DFT results

BaFe2P2I2 [Immm] was studied in DFT (r2SCAN) (remark: doubtful: it includes the strain energy of another functional's geometry), where its formation energy per atom equals -0.4 eV/atom.
Within DFT (PBE), ordered AgGa0.5Al0.5O2 [P-3m1] is found to have a formation energy per atom of -1.6 eV/atom.
Within DFT (PBEsol), PbSi5 [P3m1] is found to have a formation energy per atom of 0.2 eV/atom.
Sr5Co5In [P-6m2] was studied in DFT (PBE), where its formation energy per atom equals 0.1 eV/atom.
MnSeO4 [Pnma] was studied in rev-vdW-DF2 (remark: not the ground state), where its formation energy per atom equals -1.0 eV/atom.
Mn3Al [I4/mmm] was studied in PET-OMat-S (machine-learned potential), where its formation energy per atom equals -0.2 eV/atom.
Within DFT (PBEsol), SnAl7 [P4/mmm] is found to have a formation energy per atom of 0.1 eV/atom.
Within SCAN, Ca3SnSe4 [Pmmm] is found to have a formation energy per atom of -1.8 eV/atom.
Ba3Al2TiO8 [Cm] was studied in DFT (PBEsol), where its formation energy per atom equals -2.9 eV/atom.
CuPS2 [Pnma] was studied in r²SCAN+rVV10 (remark: doubtful: it includes the strain energy of another functional's geometry), where its formation energy per atom equals -0.2 eV/atom.
Within optB88-vdW, ZrTiVN3 [P-3m1] (ordering with P-3m1 symmetry, 33% of pairs unlike) (remark: doubtful: it includes the strain energy of another functional's geometry) is found to have a formation energy per atom of -1.6 eV/atom.
Within DFT (PBE), ScFe6Al6 [Immm] is found to have a formation energy per atom of -0.4 eV/atom.
Within DFT (PBEsol), CuCo3 [P4/mmm] is found to have a formation energy per atom of 0.1 eV/atom.
InScO3 [R3] was studied in MACE-MPA-0 (machine-learned potential), where its formation energy per atom equals -2.6 eV/atom.
Within DFT (PBEsol), Ag2PdPbO4 [I-4m2] is found to have a formation energy per atom of -0.4 eV/atom.
WSi2C3 [P3m1] was studied in PET-MAD-S 1.6 (machine-learned potential), where its formation energy per atom equals 0.0 eV/atom.
Within MACE-MPA-0 (machine-learned potential), Pr2MgSnO6 [P4/mmm] is found to have a formation energy per atom of -2.7 eV/atom.
Within DFT (PBE), YSc6InN8 [Cmmm] is found to have a formation energy per atom of -1.6 eV/atom.
SnZnSe2 [P-6m2] was studied in rev-vdW-DF2, where its formation energy per atom equals -0.4 eV/atom.
Within rev-vdW-DF2, Ga2AlB3P6 [P3m1] is found to have a formation energy per atom of 0.1 eV/atom.
ordered Hf0.5Zr0.5SiO4 [P2] was studied in MACE-MPA-0 (machine-learned potential), where its formation energy per atom equals -3.0 eV/atom.
NiCr2S4 [Fd-3m] was studied in DFT (r2SCAN) (remark: doubtful: it includes the strain energy of another functional's geometry), where its formation energy per atom equals -0.9 eV/atom.
SrTiO3 [P4mm] was studied in revPBE (remark: doubtful: it includes the strain energy of another functional's geometry), where its formation energy per atom equals -2.9 eV/atom. In experiments on SrTiO3 (Pm-3m), the formation enthalpy is -1672.4 kJ/mol (298 K).
Ti2Ta2Ru5Ni [P4mm] was studied in DFT-LDA (remark: doubtful: it includes the strain energy of another functional's geometry), where its formation energy per atom equals -0.4 eV/atom.
Within DFT-LDA, BaMnCoAs2 [I-4m2] (remark: doubtful) is found to have a formation energy per atom of -0.7 eV/atom.
GeBi2Se4 [R-3m] was studied in PET-MAD-S 1.6 (machine-learned potential) (remark: doubtful: it includes the strain energy of another functional's geometry), where its formation energy per atom equals 0.0 eV/atom.
Within DFT (PBE), Ti2Co3Pt3 [P6_3/mmc] is found to have a formation energy per atom of -0.6 eV/atom.
Y5GaN6 [P-6m2] was studied in AM05 (remark: doubtful: it includes the strain energy of another functional's geometry), where its formation energy per atom equals -1.5 eV/atom.
Within revPBE, RhCo2Ni [Pmm2] (remark: doubtful: it includes the strain energy of another functional's geometry) is found to have a formation energy per atom of 0.0 eV/atom.
MgSnO2 [P4/nmm] was studied in DFT-LDA (remark: doubtful: it includes the strain energy of another functional's geometry), where its formation energy per atom equals -2.1 eV/atom.
Within SevenNet-l3i5 (machine-learned potential), Mg3ScGaO6 [R3m] is found to have a formation energy per atom of -2.7 eV/atom.
HfZrTiS6 [P3m1] was studied in PBE+D3(BJ), where its formation energy per atom equals -1.6 eV/atom.